With r2SCAN, we obtain for CdF6NiRb2 (Fm-3m) (remark: not the ground state) a lattice constant a of 8.462 Å.
Calculations on Ni2PdSn4(110) surface (C2/m) (film thickness 3.9 Å) with r2SCAN+rVV10 (remark: doubtful: it includes the strain energy of another functional's geometry) yield a surface energy σ of 1.27 J m-2.
Calculations on an isolated sheet of Se2Te (R-3m) (3 ML) with r2SCAN+D3(BJ) yield an ionization energy of 5.64 eV.
With r2SCAN, we obtain for the (10-10) surface of CrFe3Sb4 (P-3m1) (10.2 Å film) a D(E) averaged from about 0.2 eV below to about 0.2 eV above EF of 0.631 states/eV per atom, a DOS spin polarization near EF of -22.88 % and a maximum local spin moment of 3.421 μB.
With r2SCAN+SOC, we obtain for Si substituting for C (site 5 of 5) in TaNb9C5 (P3m1) (6.67% Si) a D(E) averaged from about 0.4 eV below to about 0.4 eV above EF of 0.420 states/eV per atom.
With MACE-MPA-0 (machine-learned potential), we obtain for rock-salt CeSb(001) surface (film thickness 6.3 Å) a surface energy σ of 0.55 J m-2.
With r2SCAN, we obtain for Co4Hf4In3Ir4Zn (P-43m) a magnetic moment per atom of 0.20 Bohr magnetons per atom.
With r2SCAN, we obtain for Cr3GaMn2S8 (R-3m) a lattice constant a of 7.152 Å and a unit cell dimension c of 17.59 Å.
With r2SCAN, we obtain for Hg substituting for Ag in Sr4PtAg (P4/mmm) (1 in 4) a lattice constant a of 5.345 Å, a unit cell dimension c of 7.642 Å, an average bond length at the dopant site (8 nearest neighbors) of 3.350 Å and an atomic volume change ΔΩ/Ω0 of 0.373 %.
Calculations on the neutral point defect Se_Tl in CuSeTl (P4/nmm) (supercell size: 24 atoms) with r2SCAN+rVV10 yield an average outward displacement of the defect's nearest neighbors of -0.015 Å and a maximum displacement of a host atom from its unrelaxed position of 0.282 Å.
With r2SCAN+rVV10, we obtain for CoPd2(001) surface (I4/mmm) (film thickness 5.5 Å) (remark: doubtful: it includes the strain energy of another functional's geometry) a surface energy σ of 1.74 J m-2.
Calculations on S3Sc2(001) surface (Fddd) (film thickness 21.8 Å) with r2SCAN yield a surface energy σ of 0.59 J m-2.
With r2SCAN+rVV10+SOC, we obtain for S2Se2V5 (C2/m) a D(E) averaged from about 0.4 eV below to about 0.4 eV above EF of 0.647 states/eV per atom.
Calculations on the point defect Cd_In in Ga3InN2Sb2 (C2) (1 of 4 replaced) with HSE06 yield a substitution energy E_sub of 0.70 eV.
Calculations on the (10-10) surface of Zr3Mn3Ge2Si (P-62m) (22.7 Å film) with PBEsol yield a surface energy σ of 2.32 J m-2.
With mTASK, we obtain for Co3Ir3TaW (Amm2) a magnetic moment per atom of 0.39 Bohr magnetons per atom.
With PBEsol, we obtain for Cs2Se4SrZn2(010) surface (C2/m) (film thickness 8.4 Å) a surface energy σ of 0.45 J m-2.
Calculations on a neutral Ni vacancy (3-fold site) in Fe3Ni20B6 (Fm-3m) (29-atom cell) with PBEsol yield a D(E) averaged from about 0.4 eV below to about 0.4 eV above EF of 0.799 states/eV per atom, a DOS spin polarization near EF of -25.25 %, a total spin magnetic moment of the cell of 12.1 μB and a maximum local spin moment of 3.190 μB.
Calculations on the neutral point defect V_C (site 2 of 3) in C3NNb6 (R3) (40-atom supercell, referenced to the pure elements) with MS-PBEl (remark: doubtful: it includes the strain energy of another functional's geometry) yield an E_f of 1.39 eV.
With PBEsol, we obtain for TaFe4Rh (F-43m) a D(E) averaged from about 0.4 eV below to about 0.4 eV above EF of 1.120 states/eV per atom, a DOS spin polarization near EF of -3.95 % and a maximum local spin moment of 1.693 μB.
Calculations on Co2Cu5(100) surface (C2/m) (film thickness 8.2 Å) with vdW-DF-cx yield a magnetic moment per atom of 0.45 Bohr magnetons per atom.
With r2SCAN, we obtain for MgPdZr (P31m) a lattice constant a of 7.388 Å and a unit cell dimension c of 3.613 Å.
Calculations on SeTe5Zn6 (I222) with r2SCAN yield a volume of 25.0 Å3/atom.
Calculations on AgAlO2(110) surface (I-42d) (film thickness 8.7 Å) with LDA yield an ionization energy of 6.20 eV.